Task: estimate the ωB97M-V//ωB97X-D3(BJ) result for the gas-phase dissociation NiCl2(thf)⁺ (in loosely held pieces) → NiCl2⁺ + THF (thf: tetrahydrofuran) (remark: not checked against measurements; a ground state's spin is unsure; spin-contaminated; DFT may falsely share the charge between the ion's pieces).
Answer: E_diss at 0 K 3.88 eV

Q: What does ωB97M-V//ωB97X-D3(BJ) give for removal of one neutral oxygen atom from gaseous SnOF⁻ to leave SnF⁻ (remark: not checked against measurements)?
A: The E_diss at 0 K is 5.35 eV.

Q: What does ωB97M-V//ωB97X-D3(BJ) give for the splitting of TiCl4(NH3)⁺ in vacuum into neutral TiCl4 and the NH3 cation (remark: not checked against measurements)?
A: The E_diss at 0 K is 0.91 eV.

Q: What does ωB97M-V//ωB97X-D3(BJ) give for the gas-phase dissociation Ir(SiH3)(CO)2⁻ → Ir(CO)2 + SiH3⁻ (remark: not checked against measurements; includes a large, rough spin-orbit shift)?
A: The E_diss at 0 K is 3.08 eV.

Q: What does ωB97M-V//ωB97X-D3(BJ) give for the gas-phase dissociation InEtCl2⁺ → InEtCl⁺ + Cl (remark: not checked against measurements)?
A: The E_diss at 0 K is 1.44 eV.

Q: What does ωB97M-V//ωB97X-D3(BJ) give for the gas-phase dissociation GeO(OH)⁻ → Ge(OH)⁻ + O (remark: not checked against measurements)?
A: The E_diss at 0 K is 6.47 eV.

Task: estimate the ωB97M-V//ωB97X-D3(BJ) result for the gas-phase dissociation HOCl⁺ → OH + Cl⁺ (remark: not checked against measurements).
Answer: E_diss at 0 K 4.41 eV

Task: estimate the ωB97M-V//ωB97X-D3(BJ) result for removal of one neutral hydrogen atom from gaseous TaHCl4⁻ to leave TaCl4⁻ (remark: not checked against measurements; a ground state's spin is unsure).
Answer: E_diss at 0 K 2.77 eV

Task: estimate the ωB97M-V//ωB97X-D3(BJ) result for the gas-phase dissociation GeCl2(NEt2)⁻ → GeCl(NEt2)⁻ + Cl (remark: not checked against measurements).
Answer: E_diss at 0 K 4.49 eV

Q: What does ωB97M-V//ωB97X-D3(BJ) give for the gas-phase dissociation Cu(hfac)(vtms)⁻ → Cu(hfac)⁻ + SiMe3(vinyl) (hfac: hexafluoroacetylacetonato, vtms: vinyltrimethylsilane) (remark: not checked against measurements)?
A: The E_diss at 0 K is 1.61 eV.

Q: What does ωB97M-V//ωB97X-D3(BJ) give for the gas-phase dissociation GaEtCl⁻ → GaCl⁻ + C2H5 (remark: not checked against measurements)?
A: The E_diss at 0 K is 2.36 eV.

Q: What does ωB97M-V//ωB97X-D3(BJ) give for the gas-phase dissociation Mg(NH2)⁻ → Mg + NH2⁻ (remark: not checked against measurements)?
A: The E_diss at 0 K is 2.14 eV.

Task: estimate the ωB97M-V//ωB97X-D3(BJ) result for the gas-phase dissociation Se(NH2)(NEtMe)⁻ (in loosely held pieces) → Se(NEtMe) + NH2⁻ (remark: not checked against measurements; the ion is at best metastable).
Answer: E_diss at 0 K 1.43 eV

Task: estimate the ωB97M-V//ωB97X-D3(BJ) result for F loss from GeF2(OH)⁺ to give GeF(OH)⁺ in the gas phase (remark: not checked against measurements).
Answer: E_diss at 0 K 4.23 eV

Q: What does ωB97M-V//ωB97X-D3(BJ) give for the gas-phase dissociation GaMe2(NH3)⁺ → GaMe2 + NH3⁺ (remark: not checked against measurements)?
A: The E_diss at 0 K is 5.78 eV.

Q: What does ωB97M-V//ωB97X-D3(BJ) give for bond cleavage in isolated Ta(OH)4⁻ giving Ta(OH)3 + OH⁻ (remark: not checked against measurements)?
A: The E_diss at 0 K is 3.42 eV.

Task: estimate the ωB97M-V//ωB97X-D3(BJ) result for the gas-phase dissociation AlMe(Me-amd)⁺ → Al(Me-amd)⁺ + CH3 (Me-amd: N,N'-dimethylacetamidinato) (remark: not checked against measurements).
Answer: E_diss at 0 K 3.78 eV

Task: estimate the ωB97M-V//ωB97X-D3(BJ) result for the gas-phase dissociation WHF4⁺ → WF4 + H⁺ (remark: not checked against measurements).
Answer: E_diss at 0 K 6.68 eV

Task: estimate the ωB97M-V//ωB97X-D3(BJ) result for the gas-phase dissociation MoCl4(PMe3)2⁻ → MoCl3(PMe3)2⁻ + Cl (remark: not checked against measurements).
Answer: E_diss at 0 K 4.28 eV

Q: What does ωB97M-V//ωB97X-D3(BJ) give for the gas-phase dissociation SiBr(OMe)⁻ → SiBr⁻ + OCH3 (remark: not checked against measurements)?
A: The E_diss at 0 K is 4.03 eV.

Task: estimate the ωB97M-V//ωB97X-D3(BJ) result for the gas-phase dissociation Si(SiMe3)F3⁻ → SiF3 + SiMe3⁻ (remark: not checked against measurements; the ion is at best metastable; a dipole-bound anion wouldn't show in this basis).
Answer: E_diss at 0 K 2.43 eV

Q: What does ωB97M-V//ωB97X-D3(BJ) give for the gas-phase dissociation Hf(MeCp)Me⁻ → Hf(MeCp) + CH3⁻ (remark: not checked against measurements)?
A: The E_diss at 0 K is 3.43 eV.

Task: estimate the ωB97M-V//ωB97X-D3(BJ) result for the gas-phase dissociation IrMe⁺ → Ir + CH3⁺ (remark: not checked against measurements).
Answer: E_diss at 0 K 4.29 eV

Q: What does ωB97M-V//ωB97X-D3(BJ) give for the dissociation of BCl2(NSi2H6)⁺ into BCl2⁺ and NSi2H6 in the gas phase (remark: not checked against measurements)?
A: The E_diss at 0 K is 3.37 eV.

Task: estimate the ωB97M-V//ωB97X-D3(BJ) result for the gas-phase dissociation Ga(CH2SiMe3)Cl2⁻ → GaCl2⁻ + CH2SiMe3 (remark: not checked against measurements).
Answer: E_diss at 0 K 1.43 eV

Task: estimate the ωB97M-V//ωB97X-D3(BJ) result for the unimolecular decomposition of AgI⁻ to Ag and I⁻ in vacuum (remark: not checked against measurements).
Answer: E_diss at 0 K 0.99 eV

Q: What does ωB97M-V//ωB97X-D3(BJ) give for the gas-phase dissociation ZrPhCl3⁺ → ZrCl3 + Ph⁺ (remark: not checked against measurements)?
A: The E_diss at 0 K is 2.58 eV.

Task: estimate the ωB97M-V//ωB97X-D3(BJ) result for gas-phase fragmentation of the RuO2I⁻ anion to I⁻ and neutral RuO2 (remark: not checked against measurements; unsure, as CCSD(T) disagrees).
Answer: E_diss at 0 K 2.56 eV

Task: estimate the ωB97M-V//ωB97X-D3(BJ) result for the gas-phase dissociation SnF4(py)⁺ (in loosely held pieces) → SnF3(py)⁺ + F (py: pyridine) (remark: not checked against measurements).
Answer: E_diss at 0 K 1.62 eV

Task: estimate the ωB97M-V//ωB97X-D3(BJ) result for the gas-phase dissociation InMe3(thf)⁻ (in loosely held pieces) → InMe2(thf)⁻ (as loosely held pieces) + CH3 (thf: tetrahydrofuran) (remark: not checked against measurements; the ion is at best metastable; a dipole-bound anion wouldn't show in this basis).
Answer: E_diss at 0 K 1.72 eV

Task: estimate the ωB97M-V//ωB97X-D3(BJ) result for O loss from SiOF2⁺ to give SiF2⁺ in the gas phase (remark: not checked against measurements).
Answer: E_diss at 0 K 4.34 eV

Q: What does ωB97M-V//ωB97X-D3(BJ) give for gas-phase fragmentation of the SiHF2I⁻ anion to H⁻ and neutral SiF2I (remark: not checked against measurements)?
A: The E_diss at 0 K is 3.67 eV.